Calculated properties

DFT-PBEsol run on (112̄0) In₃TeSeS surface in #156, film 8.3 angstroms in thickness finished: mean nearest-neighbour (NN) spacing = 2.736 angstrom, slab thickness between the outermost nuclei = 6.805 angstrom, shortest nearest-neighbor distance = 2.552 angstrom
DFT-PBE run on Ca2SrPBi, (110) film, about 9 Å thick (on the ordered crystal's own axes), with As for the outermost Bi finished: mean nearest-neighbour (NN) spacing = 2.893 angstrom, distance between the outermost atomic planes = 6.179 angstrom, nearest-neighbour distance from a substitution site to the rest of the slab = 3.157 angstrom
DFT-PBE run on (112̄0) CoNiGeSi₃ surface in #160, film 5.8 angstroms in thickness finished: mean nearest-neighbour (NN) spacing = 2.337 angstrom, slab thickness between the outermost nuclei = 4.189 angstrom, shortest nearest-neighbor distance = 2.313 angstrom
rev-vdW-DF2 run on GeBiSbTe₄ in #160, nanosheet, 2-layer stack finished: mean nearest-neighbour (NN) spacing = 3.005 angstrom, distance between the outermost atomic planes = 25.14 angstrom, avg. interlayer spacing = 13.97 angstrom
DFT-r2SCAN run on (101̄0) Cd₂SSe surface in #186, film 3.7 angstroms in thickness finished: mean nearest-neighbour (NN) spacing = 2.491 angstrom, slab thickness between the outermost nuclei = 2.868 angstrom, shortest nearest-neighbor distance = 2.455 angstrom
DFT-PBE run on CaMg, film with its surfaces parallel to the (112̄0) planes, ~7 Å thick ({110} of the parent cubic lattice), outermost Ca replaced by La finished: mean nearest-neighbour (NN) spacing = 3.352 angstrom, distance between the outermost atomic planes = 5.702 angstrom, nearest-neighbour distance from a substitution site to the rest of the slab = 3.492 angstrom
DFT-PBEsol run on (111) L12 TiZn₃ surface, film 4.5 angstroms in thickness finished: mean nearest-neighbour (NN) spacing = 2.564 angstrom, slab thickness between the outermost nuclei = 2.611 angstrom, shortest nearest-neighbor distance = 2.561 angstrom
DFT-PBE run on YNi2Ge2 in I4/mmm, (100) surface, 6.1 Å film finished: mean nearest-neighbour (NN) spacing = 2.448 angstrom, slab thickness between the outermost nuclei = 4.431 angstrom, shortest nearest-neighbor distance = 2.267 angstrom
PBE+D3(BJ) run on SO₆I₂ in #15, nanosheet, 2-layer stack finished: mean nearest-neighbour (NN) spacing = 1.720 angstrom, distance between the outermost atomic planes = 6.053 angstrom, avg. interlayer spacing = 4.215 angstrom
DFT (LDA) run on (0001) β-Ge₃N₄ surface, film 6.1 angstroms in thickness finished: mean nearest-neighbour (NN) spacing = 1.783 angstrom, slab thickness between the outermost nuclei = 5.250 angstrom, shortest nearest-neighbor distance = 1.737 angstrom
DFT-PBEsol run on Heusler MnCo2Si in Fm-3m, (110) surface, 5.9 Å film finished: mean nearest-neighbour (NN) spacing = 2.358 angstrom, slab thickness between the outermost nuclei = 4.147 angstrom, shortest nearest-neighbor distance = 2.288 angstrom
DFT-r2SCAN run on TiCu2 in Cmcm, (001) surface, 8.7 Å film finished: mean nearest-neighbour (NN) spacing = 2.548 angstrom, slab thickness between the outermost nuclei = 6.676 angstrom, shortest nearest-neighbor distance = 2.535 angstrom